Calculated properties

Within r2SCAN on HSE06 geometries, the (V_As + H_i) complex in zinc blende gallium(III) arsenide (charge +1, spin 1/2, about Cs symmetry, nucleus: As with 4 Ga at 2.44 to 2.48 Å, 2.48 Å from the atom with the most spin, mean of 2 alike) (remark: this charge is never the stable one; the isotropic part lacks core polarization; in a test radical the isotropic part was over 25% off the all-electron value) is found to have an isotropic ⁷⁵As hyperfine coupling a of 71.2 MHz and an axial ⁷⁵As hyperfine coupling b (A∥ = a + 2b) of 11.6 MHz.
the gas-phase reaction Rh(CH2CHCH2)3 → Rh(CH2CHCH2) + CH2CHCH2CH2CHCH2 was studied in rev-vdW-DF2//PBE0-D3(BJ) (remark: the same calculation in ωB97M-V missed its lab check on main-group barriers; the saddle lies below the separated products), where its activation enthalpy at 298 K (one step) equals 110.4 kJ/mol.
the wet-etch step in which aqueous H2F3⁻ breaks the Si-O bond of the SiO2 cluster model Si(OH)3-OSi(OH)3 (3 further explicit waters, etchant at 1 mol/L, associative path) was studied in ωB97M-V/C-PCM//B3LYP-D4 (remark: this method missed its lab check), where its Gibbs energy barrier at 25 °C (largest rise from the reactants or any minimum reached first) equals 39.1 kJ/mol and its log10 of the Eyring rate per bond in s⁻¹ (25 °C, 1 mol/L of etchant) equals 5.9.
A Si_i center in zinc blende Si0.5Ge0.5 (an ordered alloy, charge +1, spin 1/2, about C1 symmetry, nucleus: Si with 4 Ge at 2.38 to 2.40 Å, 3.47 Å from the atom with the most spin) was studied in DD-PBE0 on HSE06 geometries (remark: this charge is never the stable one; sensitive to the k-mesh; the isotropic part lacks core polarization), where its isotropic ²⁹Si hyperfine coupling a equals -17.8 MHz and its axial ²⁹Si hyperfine coupling b (A∥ = a + 2b) equals -0.68 MHz.
antipolar orthorhombic (Pbca) ZrO2 with Lu on 12.5% of the cation sites and Nb on 12.5% of the cation sites (stress-free, one quasi-random Zr24Lu4Nb4O64 cell) was studied in r2SCAN+rVV10, where its effective coordination number of O equals 3.4 and its mean bond length of O equals 2.136 Å.
Within HSE06 on r2SCAN geometries, a Zn atom (bonded to 4 O at 1.90 to 2.01 Å) (the higher in coupling of 2 such) in amorphous multicomponent oxide with In, Ga and Zn cations in a mole ratio of 5:1:6 (defect-free, quenched sample 4) (remark: such values missed their lab check; a learned potential made the glass) is found to have a quadrupole coupling C_Q of ⁶⁷Zn of 15.2 MHz.
Within HSE06 ΔSCF on r2SCAN+rVV10 geometries, a Si atom (in Cl3Si; bonded to 3 Cl, and to Si of the surface) of reacted SiCl4 (split into Cl3Si (on Si) and Cl (on Si)) on bare Si(100), with buckled dimers (p(2×2)) (coverage 0.85 per nm²) (remark: its lab check passed, but had no case like this; other products may be lower) is found to have a core-level Si 2p3/2 binding energy (from the vacuum level of the adsorbate-free surface, calibrated to one measured line) of 107.45 eV and a core-level Si 2p3/2 binding-energy shift (relative to the substrate's own line) of 3.15 eV.
Within r2SCAN+rVV10, the reaction SiMe3(NMe2) → SiMe3* + NMe2* (with further changes of bonds; SiMe3(NMe2) = (dimethylamino)trimethylsilane) on surface-hydroxylated (-111)-oriented monoclinic HfO2 carrying 2.3 terminally bound and 2.3 bridged OH per nm² (1.31 nm² cell) is found to have a Si-O distance at the transition state (a bond that the reaction forms) of 2.01 Å, a N-Hf distance at the transition state (a bond that the reaction forms) of 2.51 Å, a Si-N distance at the transition state (a bond that the reaction breaks) of 2.03 Å and a lower bound on the transition state's imaginary frequency of 46 cm-1.
A surface O atom (bonded to 2 Si; 1.6 Å below the surface's top heavy atom; one of 17 alike) of dehydrated amorphous SiO2 surface exposing strained silicon atoms and bearing 1.4 free OH groups per square nanometer was studied in r2SCAN on r2SCAN+rVV10 geometries (remark: one small patch, and a learned potential made the glass; the surface is metastable, as it has a lower form), where its Bader charge of O (ground state) equals -1.60 e, its Bader charge of O (with the core hole, counting its charge) equals -0.91 e and its range of the initial-state O 1s shifts over the like atoms (highest less lowest) equals 0.67 eV.
An O atom (bonded to 1 In and 2 Ga at 1.92 to 2.09 Å) in amorphous InGaO_x (In/Ga = 1/5) (defect-free, quenched sample 1) was studied in r2SCAN with semicore states (remark: such values missed their lab check; a learned potential made the glass), where its quadrupole coupling C_Q of ¹⁷O equals 5.05 MHz.
Within RPBE, substitutional P on Ni sites at the (101) twin boundary of MnP-type NiSi (one solute atom per 1.01 nm²) (remark: not checked against measurements; the fracture surfaces are metastable) is found to have a Rice-Wang change in the work of separation per solute atom (negative if embrittling) (solute left where the cleavage finds it) of -1.36 eV.
The band of the N-H stretch of hydrogen-bonded NH2 bonded to Al (one mode per cell) at the reacting site after the step N-H* + HfCl4 → N-HfCl3* + HCl on (NH2 + H)/AlN(10-10) at full coverage (one NH2 atop each surface Al, one H atop each surface N) (0.9 nm² cell) was studied in PBEsol (remark: not checked against measurements; the product may have lower forms; rough, from few k-points), where its infrared intensity (per cell, summed over both in-plane directions) equals 740 km/mol.